Computed values

formula  symmetry  functional  result
B5 Ca2 Pt9  P3m1  r2SCAN  magnetic moment 0.00 Bohr magnetons per atom
PHI2  P-1  optB86b-vdW  volume per atom 27.3 Å^3/atom
SrCrAsF  P4/nmm  r2SCAN  formation energy from the elements -2.05 eV per atom
Mn1 O16 Ti6 W1  Pmmm  r2SCAN+U  formation energy from the elements -3.00 eV per atom